Computed values

Crystal  Symmetry  System  Functional  Remark  Result
TiWS2Se2  P-3m1, no. 164  external pressure of 6 GPa  r2SCAN+D3(BJ)  without LO-TO splitting  highest-frequency Γ mode without LO–TO splitting 395 cm^-1
AgAl5  P-3m1, no. 164  -  EAM (force field)  -  elastic stiffness coefficient c44 25.52 GPa; ν_VRH 0.357; longitudinal wave speed cL in a polycrystal 5.542 km/s; polycrystalline transverse sound velocity 2.616 km/s; Debye temperature (elastic) 343.4 K
Be2Ge2BiSb3  C2  -  MACE-MPA-0 (machine-learned potential)  -  bulk modulus K 60 GPa
SrMg2PAs  P3m1  -  PBEsol  -  formation energy -0.96 eV atom⁻¹